Computed values

crystal & symmetry & case & method & result \\
\hline
B2 RhAl & Pm-3m & -3% biaxial strain in the (110) plane & HSE03 & lowest ω_opt(Γ) (< 0 if imaginary) 267.6 cm-1 \\
MnCo7 & P4/mmm & - & PBEsol & volume 10.4 Å³/atom \\
CeCoGe3 & #107 & +1% uniaxial strain along [100] & r²SCAN-L & D(E) averaged from about 0.2 eV below to about 0.2 eV above E_F 1.280 states/eV per atom \\
Nb4Mo3Pt & #47 & +4.5% biaxial strain in the (001) plane, other dimensions held & MACE-MPA-0 (machine-learned potential) & energy relative to the unstrained structure 99.19 meV/atom; mean biaxial stress (tension positive) 18.90 GPa \\